Simulation summary

amorphous Ge39As31Te30
functional: r2SCAN+rVV10
remark: a learned potential made the glass
density: 5.309 g cm⁻³
E: 33.151 GPa
mean coordination number: 3.113
mean bond length: 2.572 angstrom
energy of formation from the elements: 0.090 eV atom⁻¹

amorphous Sn0.75Ga0.17In0.08O1.875
functional: r2SCAN+rVV10
remark: a learned potential made the glass
density: 6.268 g cm⁻³
E: 124.503 GPa
average cation CN: 5.659
mean bond length: 2.053 angstrom
energy of formation from the elements: -1.772 eV atom⁻¹

amorphous ZrO2-Nb2O5-HfO2 (15.9 mol% HfO2 and 13.6 mol% Nb2O5, balance ZrO2)
functional: r2SCAN+rVV10
remark: a learned potential made the glass
density: 5.85 g cm⁻³

amorphous GeO2-doped Ta2O5 (9.5 mol% GeO2)
functional: r2SCAN+rVV10
remark: a learned potential made the glass
density: 7.18 g cm⁻³

amorphous Ta2O5-ZrO2-TiO2 (29.4 mol% ZrO2 and 23.5 mol% TiO2, balance Ta2O5)
functional: r2SCAN+rVV10
remark: a learned potential made the glass
density: 6.84 g cm⁻³

amorphous Fe70B24W6
functional: DFT-r2SCAN
remark: a learned potential made the glass
density: 8.313 g cm⁻³
mean coordination number: 12.09
mean bond length: 2.467 angstrom
energy of formation from the elements: 0.030 eV atom⁻¹

amorphous ZrO2-TiO2-SiO2-HfO2 (26 mol% TiO2, 11 mol% SiO2 and 5 mol% HfO2, balance ZrO2)
functional: r2SCAN+rVV10
remark: a learned potential made the glass
density: 4.975 g cm⁻³
E: 121.710 GPa
average cation CN: 5.975
mean bond length: 2.046 angstrom
energy of formation from the elements: -3.482 eV atom⁻¹

amorphous Sn0.57In0.43O1.785
functional: r2SCAN+rVV10
remark: a learned potential made the glass
density: 6.65 g cm⁻³

amorphous In51Sn32Ga17 oxide
functional: r2SCAN+rVV10
remark: a learned potential made the glass
density: 6.519 g cm⁻³
E: 114.977 GPa
average cation CN: 5.559
mean bond length: 2.093 angstrom
energy of formation from the elements: -1.814 eV atom⁻¹

amorphous SiO2-TeO2 (29 mol% SiO2, balance TeO2)
functional: r2SCAN+rVV10
remark: a learned potential made the glass
density: 4.778 g cm⁻³
E: 50.071 GPa
average cation CN: 4.074
mean bond length: 1.868 angstrom
energy of formation from the elements: -1.609 eV atom⁻¹

amorphous Si82Ca18 oxynitride with 62% N
functional: r2SCAN+rVV10
remark: a learned potential made the glass
density: 2.870 g cm⁻³
E: 144.917 GPa
average cation CN: 4.402
mean bond length: 1.915 angstrom
energy of formation from the elements: -1.809 eV atom⁻¹

amorphous SiO2/ZrO2/Ta2O5-doped HfO2 (9.2 mol% SiO2, 9.2 mol% ZrO2 and 2.6 mol% Ta2O5)
functional: r2SCAN+rVV10
remark: a learned potential made the glass
density: 8.65 g cm⁻³

amorphous Se95Si5
functional: r2SCAN+rVV10
remark: a learned potential made the glass
density: 4.100 g cm⁻³
E: 11.640 GPa
mean coordination number: 2.100
mean bond length: 2.345 angstrom
energy of formation from the elements: 0.019 eV atom⁻¹

amorphous S55As45
functional: r2SCAN+rVV10
remark: a learned potential made the glass
density: 3.22 g cm⁻³

amorphous SnO2-ZnO-SiO2-Ga2O3 (32.4 mol% ZnO, 25.9 mol% SiO2 and 8.1 mol% Ga2O3, balance SnO2)
functional: r2SCAN+rVV10
remark: a learned potential made the glass
density: 5.06 g cm⁻³

amorphous Zn63In16Si11Sn10 oxide
functional: r2SCAN+rVV10
remark: a learned potential made the glass
density: 5.628 g cm⁻³
E: 104.509 GPa
average cation CN: 4.624
mean bond length: 1.999 angstrom
energy of formation from the elements: -1.832 eV atom⁻¹

amorphous Ge41S59
functional: r2SCAN+rVV10
remark: a learned potential made the glass
density: 3.175 g cm⁻³
E: 24.322 GPa
mean coordination number: 2.783
mean bond length: 2.282 angstrom
energy of formation from the elements: -0.237 eV atom⁻¹

amorphous HfO2-SiO2-ZrO2 (36 mol% SiO2 and 18 mol% ZrO2, balance HfO2)
functional: r2SCAN+rVV10
remark: a learned potential made the glass
density: 6.059 g cm⁻³
E: 104.788 GPa
average cation CN: 5.410
mean bond length: 1.979 angstrom
energy of formation from the elements: -3.399 eV atom⁻¹

amorphous Te56S20As15Si9
functional: r2SCAN+rVV10
remark: a learned potential made the glass
density: 4.642 g cm⁻³
E: 17.564 GPa
mean coordination number: 2.427
mean bond length: 2.545 angstrom
energy of formation from the elements: -0.071 eV atom⁻¹

amorphous Si0.78La0.22O1.47N0.28
functional: r2SCAN+rVV10
remark: a learned potential made the glass
density: 3.513 g cm⁻³
E: 86.812 GPa
average cation CN: 4.588
mean bond length: 1.928 angstrom
energy of formation from the elements: -2.817 eV atom⁻¹

amorphous Zn46Sn35Mg19 oxide
functional: r2SCAN+rVV10
remark: a learned potential made the glass
density: 5.635 g cm⁻³
E: 105.491 GPa
average cation CN: 4.914
mean bond length: 2.027 angstrom
energy of formation from the elements: -1.866 eV atom⁻¹

amorphous Si0.93Sr0.07O0.48N0.97
functional: r2SCAN+rVV10
remark: a learned potential made the glass
density: 3.07 g cm⁻³

amorphous Si55Al27B11Ti7 oxide
functional: r2SCAN+rVV10
remark: a learned potential made the glass; the cells have voids
density: 2.46 g cm⁻³

amorphous ZrO2/B2O3-doped SiO2 (11.7 mol% ZrO2 and 6.4 mol% B2O3)
functional: r2SCAN+rVV10
remark: a learned potential made the glass
density: 2.525 g cm⁻³
E: 62.246 GPa
average cation CN: 3.990
mean bond length: 1.651 angstrom
energy of formation from the elements: -2.984 eV atom⁻¹